| formula | symmetry | method | largest longitudinal-mode acousto-optic figure of merit [10⁻¹⁵ s³/kg] | maximum Brillouin figure of merit n⁷p²/(ρv) [10⁻⁹ m² s/kg] | mean refractive index change per unit pressure [10⁻³ per GPa] | max. stress optical coefficient (SOC) [per TPa] |
|---|---|---|---|---|---|---|
| ordered Mg0.25Cd0.5Zn0.25Se | I-4, no. 82 | r²SCAN+rVV10 | 4.99 | 16.5 | -2.72 | 28.96 |
| Sr3Nb6O11 | P-3m1 | r²SCAN+rVV10 | 2.03 | 198 | 1.48 | 6.85 |